According to transition-state theory on rev-vdW-DF2//r2SCAN+rVV10, the reaction O-H* + HfCl4 → O-HfCl3* + HCl (first ligand exchange) on hydroxylated monoclinic HfO2(-111), with 2.3 terminal OH and 2.3 bridging OH per nm² (1.31 nm² cell) (remark: r2SCAN+rVV10 missed its lab check on barriers; other bonds change too) has a common logarithm of the rate constant in s⁻¹ for the adsorbed reactant to cross the barrier at 100 °C of 0.2, a common logarithm of the rate constant in s⁻¹ for the adsorbed reactant to cross the barrier at 200 °C of 2.9, a common logarithm of the rate constant in s⁻¹ for the adsorbed reactant to cross the barrier at 300 °C of 4.6 and a common logarithm of the rate constant in s⁻¹ for the adsorbed reactant to cross the barrier at 400 °C of 5.8.
At the transition-state theory on rev-vdW-DF2//r2SCAN+rVV10 level, the reaction W(CO)5* → W(CO)4* + CO* (further dissociation; following W(CO)6 → W(CO)5* + CO*; the grafted W is bonded to four Cu of the surface) on adsorbate-free Cu(111) (A = 0.88 nm² per surface cell) (remark: not checked against measurements) shows a decadic logarithm of the kinetic constant for passing over the barrier, k in s⁻¹, at 100 °C of 2.5, a decadic logarithm of the kinetic constant for passing over the barrier, k in s⁻¹, at 200 °C of 4.7, a decadic logarithm of the kinetic constant for passing over the barrier, k in s⁻¹, at 300 °C of 6.1 and a decadic logarithm of the kinetic constant for passing over the barrier, k in s⁻¹, at 400 °C of 7.1.